crystal; system; functional; remark; adsorption energy, defined as E(adsorbate/surface) − E(surface) − E(free adsorbate) [eV]
SiCl4 adsorbed on α-quartz SiO2(10-10) with 7.6 vicinal silanols per nm²; coverage 0.76 per nm², intact; ωB97M-V//r2SCAN+rVV10; the same calculation in r2SCAN+rVV10 missed its lab check; -0.40